Calculated properties

At the DD-PBE0 on HSE06 geometries level, Li on Al's site next to a vacancy of N in wurtzite AlN in P63mc (charge -2, spin 1/2, about Cs symmetry, nucleus: Al with 4 N at 1.86 to 1.91 Å, 5.86 Å from the atom with the most spin, mean of 2 alike) shows a quadrupole coupling constant CQ(²⁷Al) of -3.36 MHz and a net unpaired spin inside the atomic Voronoi polyhedron of 0.009 electrons. According to DD-PBE0 on HSE06 geometries, the zirconium–chlorine complex (Zr_{Al}–Cl_{O}) in α-alumina (charge +1, spin 1/2, about C1 symmetry, nucleus: Al with 6 O at 1.80 to 1.99 Å, 3.18 Å from the atom with the most spin) has a quadrupole coupling constant CQ(²⁷Al) of -4.28 MHz and a net unpaired spin inside the atomic Voronoi polyhedron of 0.005 electrons.